crystal	symmetry	case	method	remark	result
Si28B6P4O75 glass (a borophosphosilicate with Si, B and P in the atomic proportions 14:3:2)	-	reaction P-O + HCl → P-Cl + H-O of one molecule with one P-O bond, in the pre-reaction complex at a representative 1.56 Å P–O bond, attacked P coordinated by 4 O, leaving O by 1 P and 1 Si at 138° to the bond	r2SCAN+rVV10	the glass is a bond-switching model	Bader charge on P at the site of attack 3.77 e; leaving O Bader charge -1.59 e; QTAIM charge of the molecule's Cl atom -0.36 e; QTAIM charge of the transferred H atom 0.35 e
bare (0001) face of beta-Si3N4	-	surface N atom (bonded to 2 Si, and to C of the adsorbate; 0.3 Å below the adsorbate-free surface's top heavy atom) beside intact adsorbed Ru(EtCp)2, adsorbate coverage of 0.67 per nm²	r2SCAN on r2SCAN+rVV10 geometries	the surface is metastable, as it has a lower form; partly dissociated, with a bond stretched by over 18%	net Bader charge of the nitrogen atom in the ground state -1.91 e; Q_Bader of N (final state, incl. core-hole charge) -1.53 e
fluorinated rutile GeO2(110), with 5.6 terminal F and 5.6 bridging F per nm²	-	recoil ejection of GeF from the surface, kick along the outward normal to the group GeF as a whole with ligands that it shared with its neighbours, which has 4 Ge-O, 1 Ge-F and 1 F-Ge bonds to the surface and whose Ge lies 1.96 Å below the highest atom, 1.07 nm² cell at 0 K	r2SCAN meta-GGA	not checked against measurements	ΔE for removal of neutral GeF to infinity (all atoms frozen) 13.25 eV
monoclinic gallia	-	H interstitial neighboring a native O interstitial, spin state with total moment 1 μB for defect charge 0 and 0 μB for defect charge -1, metastable form of the defect at charge -1	HSE06 + one-dimensional multiphonon theory	one charge is never the lowest (negative U); the host also self-traps holes; from an extrapolated curve; other routes probably dominate; such values missed their lab check badly, and real capture can be far faster	direct nonradiative multiphonon hole capture cross section at T = 300 K, initial charge state -1 8e-16 cm²; direct nonradiative multiphonon hole capture cross section at T = 150 K, initial charge state -1 8.4e-16 cm²; direct nonradiative multiphonon hole capture cross section at T = 450 K, initial charge state -1 1e-15 cm²; direct multiphonon hole capture coefficient at 300 K for the defect in charge state -1 4.8e-09 cm³/s; activation energy of the hole capture cross section near 300 K for charge state -1 0.01 eV
Ir	Fm-3m	cleavage through a sheet of interstitial C in the (111) plane, 3.91 C per nm² or 1 per 4 primitive cells of the plane, neutral cell, cut between atomic planes 2.22 Å apart	r2SCAN meta-GGA	not checked against measurements	change in unrelaxed cleavage energy per C atom with respect to the pristine crystal -1.75 eV; peak tensile stress in unrelaxed cleavage 35.8 GPa; peak traction change Δσ_max/σ_max,0 relative to the pure crystal -15.6 %
H-covered 3C-SiC(001)-2×1	-	reaction AlCH3(g) + H* → AlH(CH3)* (insertion in a surface bond) at a surface Si atom, 1.52 nm² cell	r2SCAN+rVV10	-	r(Al-Si), bond formed, in the product geometry 2.49 Å; r(Al-H), bond formed, in the product geometry 1.59 Å
interstitial oxygen near the interface between amorphous HfO2 and the underlying amorphous InGaZnO4	-	3.2 Å into the amorphous HfO2 from interface 2, bonded to 1 Hf + 1 O at charge +2, bonded to 1 Ga + 2 In + 1 Zn at charge -2	TASK	one site in one model; one charge is only metastable; the glass itself may hold the carrier; not converged with the cell's size; its depth differs with its charge; the same calculation in HSE06 missed its lab check	+2/+1 CTL referenced to the VBM of amorphous InGaZnO4 0.22 eV
gaseous GaMe(PH3)	-	name: methyl(phosphine)gallium	binary-encounter-Bethe (BEB) theory on Hartree-Fock orbitals with an ωB97M-V threshold	this method missed its lab check	total electron ionization (EI) cross-section maximum 11.7 Å²
free-standing rutile (P42/mnm) TiO2(110) slab with 4 cation layers	-	1 × (one O → 2 Cl) per face, 2×1 cell, 38 Å²	r2SCAN+rVV10	not checked against measurements	relative change in interlayer spacing from the bulk value for cation layers 1 and 2 (layer 1 at the surface, mean of the two faces) 1.7 %; relative change in interlayer spacing from the bulk value for cation layers 2 and 3 (layer 1 at the surface, mean of the two faces) 1.2 %
SnF4(001)	-	reaction Sn(NH2)4* → Sn vacancy + Sn(NH2)4(g) at a top Sn atom (originally bonded to 6 F), 1.65 nm² surface cell	RPBE//r2SCAN+rVV10	not checked against measurements; a state may be metastable	E_des of the etch product 3.18 eV
θ-Al2O3	C2/m	Hf on Al's site next to Hf on Al's site, charge +1, spin 1/2, on the Al site with 6 O at a mean 1.93 Å and the Al site with 6 O at a mean 1.93 Å, about Cs symmetry, nucleus: Al with 4 O at 1.74 to 1.78 Å, 3.28 Å from the atom with the most spin, mean of 2 alike	HSE06 hybrid DFT	the isotropic part lacks core polarization	aluminum-27 A-tensor principal value closest to zero 6.33 MHz; principal ²⁷Al hyperfine coupling of second-largest magnitude 6.43 MHz; aluminum-27 A-tensor principal value with the largest magnitude 8.43 MHz
amorphous mixed oxide of indium, gallium and zinc in the atomic proportions 2:1:3	-	O atom (bonded to 2 In, 1 Ga and 1 Zn; 3.99 Å from the defect) at interstitial H (charge -1; as a hydroxyl; nearest metals Zn at 2.2 Å, In at 2.4 Å, In at 2.6 Å, Zn at 2.7 Å and Zn at 2.8 Å)	HSE06 on r2SCAN geometries	such values missed their lab check; a learned potential made the glass; it may ionize in a larger cell; metals trap two of the electrons, and in HSE06 such forms are almost never as stable as charge +1	¹⁷O quadrupole coupling constant (C_Q) 2.63 MHz
a-In-Ga-O (cation ratio In:Ga = 1:1)	-	In atom (bonded to 6 O; 2.65 Å from the defect) at an O vacancy holding one H (charge -1; as H on metal; the missing O was bonded to 3 In and 1 Ga; nearest metals Ga at 1.9 Å, In at 2.4 Å, In at 2.6 Å, In at 2.7 Å and In at 3.1 Å)	r2SCAN meta-GGA	such values missed their lab check, which had only other elements; a learned potential made the glass; it may ionize in a larger cell; metals trap two of the electrons, and in HSE06 such forms are almost never as stable as charge +1; includes a lasting rearrangement of the glass	¹¹⁵In quadrupolar coupling constant C_Q -185 MHz; EFG tensor asymmetry 0.58
Ir (single atom) / free-standing pristine 1L 1T-PtS2	-	-	rev-vdW-DF2 on r2SCAN+rVV10 geometries	the same calculation in r2SCAN+rVV10 missed its lab check; at its deepest site the atom has taken the place of one Pt, which it pushed off	E_bind at the most favourable binding site, free-atom reference, positive when bound 4.92 eV
the aqueous cleavage of the Si-Si bond of SiF3-SiF3 (a cluster model of silicon) by HF2⁻	-	3 further explicit waters, etchant at 1 mol/L, associative path	ωB97M-V/SMD//B3LYP-D4	this method missed its lab check	free energy of the pre-reaction complex with respect to the isolated reactants at 25 °C -27.5 kJ/mol; Gibbs free energy of the first intermediate (adduct) relative to the separated reactants at 25 °C -61.1 kJ/mol; Gibbs free energy of TS2 (Si–F bond formation and 2 H transfers) relative to the separated reactants at 25 °C -60.3 kJ/mol; second-intermediate free energy referenced to the free reactants (adduct, 25 °C) -83.1 kJ/mol; relative free energy of TS3 with respect to the isolated reactants (Si-Si bond scission, at 25 °C) -48.1 kJ/mol; G_rel of intermediate 3 (bond cleaved, new substituent on the central atom, 25 °C, zero at isolated reactants) -60.1 kJ/mol
Ru-substituting Cu at the [001] symmetric tilt Σ5 (210) grain boundary in CsCl-type RuAl	-	energetically preferred site, 1.19 nm² of boundary area per solute atom	r2SCAN meta-GGA	-	closest Cu-Al separation at the solute atom 2.35 Å; closest Cu-Ru separation at the solute atom 2.56 Å; Bader charge of solute Cu -0.20 e; atomic volume of the Cu solute (Voronoi) 14.9 Å3
bare monoclinic ZrO2(-111)	-	ordered monolayer of the carboxylic acid C7HF5O2 (R-COOH → RCOO* + H*, R = pentafluorophenyl, H* on a surface anion), 3.38 molecules per nm², 3 per cell	r2SCAN+rVV10 on rev-vdW-DF2 geometries	this kind of calculation missed its lab check; such changes were mostly too negative	work function change upon coating (vacuum level shift, no band bending) -0.14 eV
cubic aluminum	Fm-3m	Ar hopping between interstitial positions, in its equilibrium configuration Ar kicks out a host Al atom and occupies its site	r2SCAN + harmonic transition-state theory	not checked against measurements; the small cell strains the interstitial, raising its energy; the small cell strains the saddle, raising its energy; most of the impurity would be trapped at vacancies, so a measured diffusivity would be lower; reaching this path from the most stable site may cost more	log₁₀[D(100 °C)/(m² s⁻¹)] -16.6; log₁₀[D(400 °C)/(m² s⁻¹)] -12.3; log₁₀[D(800 °C)/(m² s⁻¹)] -10.3; apparent activation energy of the diffusion coefficient at 400 °C 0.71 eV; log10 of the diffusion pre-exponential factor D0 (m²/s) at 400 °C -7.0
amorphous mixed oxide of indium, gallium and zinc in the atomic proportions 3:2:1	-	O atom (bonded to 3 In; 2.74 Å from the defect) at an O vacancy holding two H (charge 0; as two H on metals; the missing O was bonded to 2 In and 2 Ga; nearest metals Ga at 1.6 Å, Ga at 1.9 Å, In at 2.9 Å, In at 3.4 Å and In at 3.5 Å)	HSE06 on r2SCAN geometries	such values missed their lab check; a learned potential made the glass; includes a lasting rearrangement of the glass	¹⁷O quadrupole coupling constant (C_Q) 6.45 MHz
step MoO2Br2* + B* → MoO2Br* + BBr* on Mo(110) with a preadsorbed B coverage of 23.2 nm⁻²	-	surface cell area 1.12 nm²	r2SCAN+rVV10//rev-vdW-DF2	the same calculation in rev-vdW-DF2 missed its lab check on clean surfaces' barriers; a ligand has nearly left the adsorbed molecule	transition-state energy relative to the separately adsorbed reactants 0.93 eV
InGaZnO4	P2/m	Li on Zn's site next to Mg on Zn's site, Ga and Zn ordered in rows, charge 0, spin 1/2, about C1 symmetry, nucleus: Ga with 5 O at 1.87 to 2.11 Å, 1.91 Å from the atom with the most spin	HSE06 hybrid DFT	the isotropic part lacks core polarization	Fermi contact term for ⁶⁹Ga -82.0 MHz; ⁶⁹Ga anisotropic hyperfine parameter b (A∥ = a + 2b) -1.11 MHz
decomposition of surface-bound H2O to surface-bound OH and H on Ru(0001) with 6.9 coadsorbed CH3 per nm²	-	surface cell area 1.02 nm²	RPBE//rev-vdW-DF2	any barrier to entering the layer is left out	ETS − E(gas-phase reactant) 0.80 eV
zinc-blende gallium(III) arsenide	-	Cu substituting for Ga neighboring Si substituting for Ga, most stable configuration of each charge state	DD-r2SCAN	-	minimum principal component of the elastic dipole tensor for q = 0 (positive = expansive) -8.0 eV; intermediate principal elastic dipole component, charge 0 (sign convention: positive = expansive) -2.4 eV; largest principal value of the elastic dipole tensor in charge state 0 (positive for lattice expansion) -1.4 eV
atomic O adsorbed on Rh(111) precovered with 1.3 hfac per nm²	-	1.57 nm² cell, hfac: hexafluoroacetylacetonate	rev-vdW-DF2	-	adsorbate net charge from Bader charge analysis -0.73 e; adsorption-induced work function shift Δφ 0.06 eV; largest harmonic frequency of the adsorbed species 492 cm^-1